{"compound": "N diffusion along the Σ3 (111)[1-10] symmetric tilt grain boundary in fcc Rh", "method": "r2SCAN meta-GGA", "remark": "this method missed its lab check", "E_m(N_i) along [1-10] [eV]": 1.07, "E_m(N_i) along [11-2] [eV]": 1.07}
{"compound": "nitrogen diffusion along the (11-21)[1-100] symmetric tilt grain boundary in hexagonal close-packed ruthenium", "method": "r2SCAN meta-GGA", "remark": "this method missed its lab check", "E_m(N_i) along [1-100] [eV]": 0.90, "E_m(N_i) along [11-2-6] [eV]": 0.90}